Calculated properties

thermal ALD of Al3Sc on Al/Sc-terminated Al3Sc(111) from Sc(acac)3, then Al(CH3CH(CH2)CH3)3, doses: 10 Pa for 2 s then 100 Pa for 10 s, with 5 s purges, acac: acetylacetonate by a mean-field microkinetic model on rev-vdW-DF2 (worse than guessing on published processes) (remark: this model missed its lab check; the model has no sink for the precursor's carbon, so any that stays limits growth; the cycles deposit an excess of the co-reactant's metal, with solid C favoured; the co-reactant alone keeps depositing its own metal) => net Sc growth per cycle (300 °C) 0.00 atoms/nm²